Calculated properties

Within r2SCAN, MnNiRh₆ (P4/mmm) is found to have a mean Bader basin volume (Mn) of 9.7 Å³, a mean Bader basin volume (Ni) of 10.3 Å³ and a mean Bader basin volume (Rh) of 14.5 Å³. Within r2SCAN+rVV10, CsGdTe2 (R-3m) is found to have a mean Bader basin volume (Cs) of 40.1 Å³, a mean Bader basin volume (Gd) of 19.2 Å³ and a mean Bader basin volume (Te) of 49.4 Å³. Y₂(CN₂)₃ (C2/m) was studied in r2SCAN, where its mean Bader basin volume (Y) equals 13.2 Å³, its mean Bader basin volume (C) equals 5.8 Å³ and its mean Bader basin volume (N) equals 16.1 Å³. La₂AgIn₃ (Pmm2) was studied in r2SCAN, where its mean Bader basin volume (La) equals 25.1 Å³, its mean Bader basin volume (Ag) equals 26.7 Å³ and its mean Bader basin volume (In) equals 29.6 Å³.